At the r2SCAN+rVV10 level, tetragonal CsPb₂Cl₅ (I4/mcm) shows a density of 5.08 g/cm³, an energy above competing phases of -20 meV/atom and a cohesive energy of 3.40 eV/atom.